Computed values

cubic Bi2Si2O7 [Fd-3m, #227] by PBEsol (remark: doubtful) -> hole effective mass mh* harmonically averaged over directions 2.551 mₑ
HfSSe [C2/m] by r²SCAN+D3(BJ) -> hole effective mass mh* harmonically averaged over directions 0.303 mₑ
Bi2Te3 [P21/m] by r2SCAN (remark: doubtful) -> hole effective mass mh* harmonically averaged over directions 0.568 mₑ [lab value: Bi2Te3 (R-3m): hole mass 0.2 m_e (300 K)]
CdZnSi2O6 [P3m1] by mBJ -> hole effective mass mh* harmonically averaged over directions 1.613 mₑ, median energy of optical transitions 11.63 eV
rhombohedral MgLu2SiO6 [R-3, #148] by PBEsol (remark: doubtful) -> hole effective mass mh* harmonically averaged over directions 2.197 mₑ
hexagonal NaNbO2 [P-6m2, #187] by MGGAC -> hole effective mass mh* harmonically averaged over directions 0.759 mₑ
tetragonal GaAl4N5 [I4/m, #87], -3% uniaxial strain along [100] by PBEsol -> hole effective mass mh* harmonically averaged over directions 0.591 mₑ, energy difference ΔE with respect to the unstrained lattice 10.20 meV per atom, uniaxial stress σ (positive in tension) -13.21 GPa
cubic Be3HgS4 [P-43m, #215], on the lattice of Be3HgSe4 by PBEsol -> hole effective mass mh* harmonically averaged over directions 0.467 mₑ, GH 33.85 GPa, E_VRH 79.83 GPa, elastic constant C11 80.47 GPa, elastic constant C12 21.98 GPa
orthorhombic Ca2MnO3 [Immm, #71] by LDA (remark: doubtful) -> hole effective mass mh* harmonically averaged over directions 6.797 mₑ
tetragonal CsKNa2Mg4Bi4 [I4mm, #107] by TASK -> hole effective mass mh* harmonically averaged over directions 0.542 mₑ
C10H14MgN4O8 [P-1], at 3 GPa by rVV10 (remark: doubtful) -> hole effective mass mh* harmonically averaged over directions 6.386 mₑ
triclinic C6Al2Cl10N2S4 [P-1, #2], +1% uniaxial strain along [001] by r²SCAN+D4 (remark: doubtful) -> hole effective mass mh* harmonically averaged over directions 3.192 mₑ
monoclinic Ge2PbCl7F [Cm, #8] by rev-vdW-DF2 -> hole effective mass mh* harmonically averaged over directions 1.919 mₑ
tetragonal LaLuAl2O6 [P4/mmm, #123] by TPSS -> hole effective mass mh* harmonically averaged over directions 0.841 mₑ
orthorhombic Mg2AlSbN4 [Pmn21, #31] by r2SCAN -> hole effective mass mh* harmonically averaged over directions 1.431 mₑ
Ca2SiO4 [P21/m] by revTPSS (remark: doubtful) -> hole effective mass mh* harmonically averaged over directions 2.655 mₑ